Calculated properties

Formula; Symmetry; Case; Theory; Remark; Result
HgZn₅Se₆; P1; Cu substituting for Zn (Cu_Zn) (site 1 of 5), substitution level 1/20; HSE06 hybrid DFT; doubtful: it includes the strain energy of another functional's geometry; substitution energy 2.1 eV
SrCaSn₂Te₄; P2/m; neutral Te-site vacancy (V_Te) (next to 2 Ca, 3 Sn and 1 Sr), relative to the pure elements, supercell of 32 atoms; DFT-LDA; doubtful: it includes the strain energy of another functional's geometry; formation energy 3.1 eV
Y₄Cd₄AlGa₃; Imm2; -; PET-OMat-S (machine-learned potential); -; highest zone-centre vibration of the computed cell 281.1 cm⁻¹
MnFe₅; P1; -; r2SCAN-L; -; computed band gap 0.0 eV
Au₅Ag₄In₂; Pbam; -; r2SCAN meta-GGA; -; "lattice constant a 7.007 Å; lattice constant b 18.42 Å; lattice constant c 3.189 Å"
Sn₄BiTe₅; I4/m; I substituting for Te (I_Te) (next to 1 Bi and 5 Sn), substitution level 1/15; HSE12s; -; density of states within about 0.4 eV of the Fermi level 0.398 states/eV per atom
Pd₂Au₂Bi; P4/mbm; (100) facet, 10.8 Å thick; r2SCAN+SOC; -; work function 4.8 eV
Ba2ZrTiO6; P4mm; neutral Ba vacancy, 30-atom cell, from the pure elements; r2SCAN meta-GGA; -; formation energy 9.8 eV
MnRh2Al; Fm-3m; Ni substituting for Mn, 1 in 8; DFT (PBEsol); -; substitution energy 0.5 eV
Ta3Ir2PdGaIn2; Amm2; -; PET-OMAD-S (machine-learned potential); -; elastic Debye temperature 303.5 K
Zr3FeN; Cmcm; -; DFT-LDA; -; density of states within about 0.2 eV of the Fermi level 0.781 states/eV per atom
Hf₂NiC; Cmcm; (110) facet, 13.1 Å thick; HSE06 hybrid DFT; -; computed band gap 0.0 eV
BaSrMg₂Bi₄; I4mm; (100) facet, 4.6 Å thick; r2SCAN meta-GGA; -; computed smallest direct gap 0.458 eV
Ca₂Bi₂O₇; Imma; -; r2SCAN+rVV10; -; "computed widest gap near the Fermi level 0.985 eV; computed gap between filled and empty levels 0.985 eV"
Sc2Hf2Ir3; R-3m; -; DFT (PBEsol); -; density of states within about 0.4 eV of the Fermi level 0.402 states/eV per atom
KNaLi₂S₂; P4mm; -; AM05; -; "computed widest gap near the Fermi level 2.788 eV; computed gap between filled and empty levels 2.788 eV"
β-MgAgSb; P4/nmm; -; r2SCAN meta-GGA; -; density of states within about 0.4 eV of the Fermi level 0.127 states/eV per atom
RbInPo; Cmcm; -; r2SCAN meta-GGA; -; density of states within about 0.2 eV of the Fermi level 0.080 states/eV per atom
MgZn₂Te₃; C222₁; -; HSE06 hybrid DFT; -; computed smallest direct gap 2.439 eV
Sn3Ge4; Cm; neutral Sn vacancy (site 1 of 6), 42-atom cell, Ge-rich; r2SCAN meta-GGA; doubtful: a label or description may not fit the structure that was computed; formation energy 1.0 eV
WMoPt₂; P4/mmm; Zn substituting for Pt (Zn_Pt), substitution level 1/16; r2SCAN meta-GGA; -; density of states within about 0.4 eV of the Fermi level 0.698 states/eV per atom
BaCu₃O₄; Cmmm; Li substituting for Cu (Li_Cu) (site 1 of 2), dopant: Li, 8.33%; r2SCAN+D4; -; "net spin moment of the cell 4 μB; largest spin moment on one atom 0.538 μB"
ZrPd₂O₆; P3̄1m; (112̄0) facet, 7.6 Å thick; AM05; -; electron affinity 6.2 eV
MgIrGe; P6̄2m; (101̄0) facet, 5.7 Å thick; DFT (PBEsol); -; surface energy 1.8 J/m2
NiCo₂S₄; I4₁/amd; Pd substituting for Ni (Pd_Ni), substitution level 1/4; r2SCAN meta-GGA; -; density of states within about 0.4 eV of the Fermi level 0.539 states/eV per atom
Sr₆RhSb₂; -; (101̄0)-oriented film, film thickness ~8 Å, plane indexed on the ordered lattice, Ca replacing the outermost Sr atoms; DFT (PBEsol); -; work function 2.9 eV
Zr3Co2PtAl3; P-62m; -; HSE06 hybrid DFT; doubtful: it relaxed to a cell whose proportions differ from the given one's by over 8%; density of states within about 0.4 eV of the Fermi level 0.264 states/eV per atom
IrPtGe₄; -; (110)-oriented film, ~8 Å thick; optB88-vdW; -; work function 4.9 eV
MnFe₃B₄; Pmm2; Cu substituting for Fe (Cu_Fe) (site 3 of 3), substitution level 1/12; r2SCAN meta-GGA; -; "density of states within about 0.4 eV of the Fermi level 0.414 states/eV per atom; spin polarisation near the Fermi level -32.99 %; net spin moment of the cell 30.74 μB; largest spin moment on one atom 2.459 μB"
La₂Pd₄P₃; I4̄m2; (100) facet, 8.3 Å thick; BLYP; -; density of states within about 0.2 eV of the Fermi level 0.540 states/eV per atom
Hg₃S₂Se; Cmc2₁; (010) facet, 3.6 Å thick; HISS+SOC; -; electron affinity 4.1 eV
In₂SeS; P6₃mc; 2D sheet, 1 ML; HSE06+D3; doubtful; ionization potential 6.7 eV